When L12 AuAg3 is calculated with AM05, the average DOS within approximately ±0.4 eV of the Fermi level is 0.275 states/eV per atom. We ran PBEsol on Cu4As [I4/m, tetragonal] (remark: without LO-TO splitting) and found that its highest-frequency Γ mode without LO–TO splitting is 209 cm⁻¹. We ran r2SCAN on a neutral Ta vacancy (site 2 of 2) in HfTa4Nb2C7 [C2/m] (28-atom cell) and found that its average outward breathing displacement of the defect's nearest neighbours is 0.076 Å and its maximum displacement of a host atom from its unrelaxed position is 0.150 Å. When Mg4Zr4Pd3Pt5 [Cm] is calculated with SevenNet-l3i5 (machine-learned potential), the volume is 18.4 A^3/atom. We ran PBEsol on La4GaSb [C2/c, monoclinic] and found that its lowest q = 0 optical phonon frequency ν_opt (minus sign if imaginary) is 39.56 cm⁻¹. When a (10-11) thin film of Co5Te6 (about 11 Å thick, with Se for the outermost Te) is calculated with PBEsol, the average nearest-neighbor distance is 2.410 Å, the vertical height h between the lowest and highest atoms is 9.230 Å and the minimum distance d_min from a substitution site to any atom in the rest of the slab is 2.309 Å. We ran LDA on neutral H at an interstitial site in Mg3MoO6 [R-3, rhombohedral] (40-atom cell) and found that its total magnetization of the cell is 1 Bohr magnetons and its maximum local spin moment is 0.574 Bohr magnetons. When the (100) facet of ordered Hg0.6Zn0.4Te [C2, monoclinic] (15.0 Å film) is calculated with HSE06, the calculated bandgap energy is 1.59 eV. When the (100) surface of Pb2Sn2S3Te [P-1] (13.8 Å film) is calculated with PBEsol (remark: doubtful: the cells may differ in a second way, such as a distortion that only some of them made, so their differences needn't come from the stated change), the electron affinity is 4.30 eV. When the (10-11) facet of SrMn2F6 [P-31m, trigonal] (14.0 Å film) is calculated with r2SCAN, the ionization potential is 4.92 eV. We ran PBEsol on the (11-20) surface of LiAuH2 [R-3m] (7.8 Å film) and found that its calculated lowest direct band-gap energy E_dir is 1.029 eV. We ran r2SCAN on La5Al2Sn [I4/mcm, tetragonal] and found that its unit cell dimension a is 8.669 Å and its length of lattice vector c is 13.48 Å. We ran r2SCAN+D3(BJ) on the (100) facet of melilite-type Be2Y2SiO7 (7.3 Å film) and found that its calculated lowest direct band-gap energy E_dir is 4.722 eV. We ran LDA on the (001) surface of ScGa2AlO6 [C2/c] (5.2 Å film) (remark: doubtful: it includes the strain energy of another functional's geometry) and found that its surface energy per unit area is 1.41 J m-2. When a neutral As vacancy defect (site 4 of 6) in InAl2As3 [P1, triclinic] (24-atom cell) is calculated with r2SCAN, the average outward breathing displacement of the defect's nearest neighbours is -0.185 Å and the maximum displacement of a host atom from its unrelaxed position is 0.722 Å. When the (100) facet of ordered Cd0.8Hg0.2Te [I-4m2, tetragonal] (9.2 Å film) is calculated with BEEF-vdW, the ionization potential is 5.43 eV.